Calculated properties

compound & space group & case & theory & remark & result \\
\hline
gas-phase reaction HfI4 + cyclo[NHSiH2NHSiH2] → Hf(cyclo[NSiH2NHSiH2])I3 + HI & - & second reactant: a molecular model of a silazane ring of two Si; surface modeled: silicon nitride & PBE0-D3(BJ)//ωB97X-D3(BJ) & not checked against measurements; a structure keeps a stray imaginary mode & reaction enthalpy at 298 K 26.5 kJ/mol \\
*Al(CH$_{3}$)ClI → *Al(CH$_{3}$)Cl + *I on the Al/Sc-terminated Al$_{3}$Sc(111) facet & - & - & harmonic transition-state theory on r2SCAN+rVV10//rev-vdW-DF2 & the same calculation in rev-vdW-DF2 missed its lab check on barriers & log10 of the forward rate constant in s⁻¹ (200 °C) 11.9; log10 of the forward rate constant in s⁻¹ (300 °C) 12.1; log10 of the forward rate constant in s⁻¹ (400 °C) 12.2; log10 of the backward rate constant in s⁻¹ (300 °C, per site at unit coverages) 10.2; log10 of the reaction probability per collision from the gas (300 °C) 0.0 \\
IGZO (InGaZnO$_{4}$) & P2/m, monoclinic & (Zn$_\text{Ga}$–Zn$_\text{Ga}$) defect complex, Ga and Zn ordered in rows, charge -1, spin 1/2, about Cs symmetry, nucleus: O with 3 Zn at 2.00 to 2.04 Å, with the most spin & PBEsol on HSE06 geometries & - & isotropic ¹⁷O hyperfine coupling a -23.9 MHz; axial ¹⁷O hyperfine coupling b (A∥ = a + 2b) -71.7 MHz; quadrupole coupling eQVzz/h of ¹⁷O -6.00 MHz; net spin on the atom (in its Voronoi cell) 0.484 electrons \\
gaseous RhCp(CO)(PH3) & - & name: carbonyl(cyclopentadienyl)(phosphine)rhodium & PBE0-D3(BJ)//ωB97X-D3(BJ) & not checked against measurements & vertical ionization energy 6.94 eV; adiabatic ionization energy 6.68 eV; adiabatic electron affinity 0.26 eV; anion vertical detachment energy 1.01 eV \\
hydroxylated monoclinic ZrO2(-111), with 4.5 bridging OH per nm² & - & reaction C4H9S* + H* → BuSH at a full inhibitor layer of butanethiol (bound by BuSH + OH* → C4H9S* + H2O; 3.0 per nm²), 1.33 nm² cell & transition-state theory on ωB97M-V//r2SCAN+rVV10 & r2SCAN+rVV10 missed its lab check on layers' densities and losses & Arrhenius activation energy of the forward reaction (250 °C) 0.98 eV; log10 of the rate constant of the forward reaction in s⁻¹ (250 °C) 3.7; log10 of the reverse rate constant in s⁻¹ (250 °C) 12.0; Arrhenius activation energy of desorption of the gaseous product (250 °C) 1.04 eV; log10 of the rate constant of desorption of the gaseous product in s⁻¹ (250 °C) 7.8 \\
monoclinic (P21/c) HfO$_{2}$ with Zr on 25% of cation sites, the dopants filling adjacent cation planes in turn, normal to the polar phase's b axis & - & variable-cell relaxation to zero stress, Hf$_{24}$Zr$_{8}$O$_{64}$ supercell & HSE06 hybrid DFT & not checked against measurements & mean optical permittivity 4.33 \\
gas-phase reaction Sc(N(CH3)2)3 → Sc(CH3NCH2)(N(CH3)2) + HN(CH3)2 & - & - & CCSD(T)//PBE0-D3(BJ) & not checked against measurements & reaction enthalpy at 298 K 255.6 kJ/mol \\
polar orthorhombic (Pca2_1) Hf$_{0.5}$Zr$_{0.5}$O$_{2}$, W on 6.25% of cation sites, compensating cation vacancies on 3.12% of cation sites & - & zero stress, one Zr$_{15}$Hf$_{14}$W$_{2}$O$_{64}$ SQS supercell, coherent switching, oxygen moving across the cation planes, Pbcm pathway & HSE06 on r2SCAN+rVV10 geometries & - & computed band gap (at the transition state) 3.86 eV \\